Simulation summary

When the (10-10) surface of SrAu3 in R-3m (12.1 Å film) is calculated with PBEsol, the electron work function is 3.84 eV.
We ran rVV10 on a nanosheet of MnCoO<sub>4</sub> in C2/m, monoclinic (1 layer) and found that its electronic density of states near the Fermi level (within about 0.2 eV) is 0.725 states/eV per atom, its spin polarization around the Fermi energy is -34.62 % and its maximum atom-resolved spin moment is 2.507 Bohr magnetons.